Calculated properties

Task: estimate the HISS+SOC result for NbGe2 in No. 139.
Answer: density of states N(E) averaged over approximately E_F ± 0.2 eV 0.231 states/eV per atom and average Fermi velocity 9.056 10⁵ m/s

Q: What does r2SCAN give for ordered MoGe0.5Si1.5 in No. 99?
A: The density of states N(E) averaged over approximately E_F ± 0.2 eV is 0.073 states/eV per atom, the direction-averaged ω_p is 2.196 eV, the ab-plane unscreened plasma frequency is 2.037 eV, the intraband plasma energy for polarisation parallel to the c axis is 2.485 eV, the orientation-averaged ρλ product is 62.59 10⁻¹⁶ Ω m² and the bulk resistivity × MFP, basal plane is 68.29 10⁻¹⁶ Ω m².

Task: estimate the PBEsol result for Mg2LaCu in No. 216.
Answer: density of states N(E) averaged over approximately E_F ± 0.2 eV 0.450 states/eV per atom, average Fermi velocity 3.574 10⁵ m/s, G_H 22.53 GPa, Young's modulus (Voigt–Reuss–Hill average) 58.87 GPa, C11 76.38 GPa and C12 37.98 GPa

Q: What does LDA give for ScPd5As in No. 123?
A: The density of states N(E) averaged over approximately E_F ± 0.2 eV is 0.246 states/eV per atom.

Q: What does OFR2 give for Ba4GeP in No. 123?
A: The density of states N(E) averaged over approximately E_F ± 0.2 eV is 0.671 states/eV per atom.

Q: What does LDA give for TiCu2Pt in No. 99?
A: The density of states N(E) averaged over approximately E_F ± 0.2 eV is 0.799 states/eV per atom and the average Fermi velocity is 3.178 10⁵ m/s.

Task: estimate the rVV10 result for NiTe in No. 166 (-1% axial strain in the [1-100] direction).
Answer: density of states N(E) averaged over approximately E_F ± 0.2 eV 0.744 states/eV per atom, average Fermi velocity 4.629 10⁵ m/s, elastic strain energy 0.457 meV per atom and uniaxial tensile stress (negative in compression) -0.679 GPa

Task: estimate the SCAN result for LaIn2Al2 in No. 139.
Answer: density of states N(E) averaged over approximately E_F ± 0.2 eV 0.531 states/eV per atom

Task: estimate the PBEsol+SOC result for YRh2PtB in No. 123.
Answer: density of states N(E) averaged over approximately E_F ± 0.2 eV 0.056 states/eV per atom

Task: estimate the HISS result for TiCoIrAl in No. 47.
Answer: density of states N(E) averaged over approximately E_F ± 0.2 eV 0.178 states/eV per atom, spin polarization P close to the Fermi level 83.74 % and maximum atom-resolved spin moment 1.672 μB

Task: estimate the HSE06+D3(BJ) result for NbWSSe3 in No. 156 (under an applied pressure of 4 GPa).
Answer: density of states N(E) averaged over approximately E_F ± 0.2 eV 0.331 states/eV per atom

Q: What does r2SCAN give for Zn4Al in No. 65 (fixed Au4Al cell)?
A: The density of states N(E) averaged over approximately E_F ± 0.2 eV is 0.294 states/eV per atom, the direction-averaged ω_p is 8.071 eV and the orientation-averaged ρλ product is 9.543 10⁻¹⁶ Ω m².